compound; space group; theory; result
YAg(SeO4)2; R-3, no. 148; r2SCAN; "C11 60.7 GPa; C12 40.8 GPa; C13 25.4 GPa; C33 47.4 GPa; C44 21.8 GPa; C14 2.2 GPa"
KBa2LaS4; P2/m, no. 10; r²SCAN+rVV10; heat of formation -2.26 eV/atom
Li2TcI6; R-3, no. 148; HSE06; computed direct band gap 1.82 eV
LaPS4; P2_1/m, no. 11; r²SCAN+rVV10 shifted to the HSE06 gap; "computed onset energy in excess of the band gap E_g 0.69 eV; absorption threshold for vertical transitions at α = 10 μm⁻¹ 3.81 eV; direct optical absorption coefficient α at λ = 589 nm 0.00 per μm; ideal solar cell efficiency for a 0.5 μm thick absorber with direct absorption only 5.1 %"